Calculated properties

Formula	Symmetry	Case	Functional	Remark	Result
monoclinic hafnium(IV) oxide	P21/c	In–Al complex (In_Hf–Al_Hf)	HSE06	the host may rearrange around Al_Hf–In_Hf(+1); a lower state of Al_Hf–In_Hf(+1) may be missing; shallow levels aren't counted	highest thermodynamically stable charge state 1 e
c-elemental silicon	-	Si–As complex (Si_i–As_Si)	HSE06	shallow levels aren't counted	highest thermodynamically stable charge state 3 e
4H-SiC	P63mc	B on Si's site next to Cl on C's site	HSE06	shallow levels aren't counted	highest thermodynamically stable charge state 2 e; q_min (most negative stable charge) -1 e
monoclinic zirconium(IV) oxide	-	Y–Mg complex (Y_Zr–Mg_Zr)	HSE06	the host may rearrange around Mg_Zr–Y_Zr(+2); shallow levels aren't counted	highest thermodynamically stable charge state 2 e
alpha-gallium mononitride	-	Ca–Al complex (Ca_Ga–Al_Ga)	HSE06	shallow levels aren't counted	highest thermodynamically stable charge state 1 e; q_min (most negative stable charge) -1 e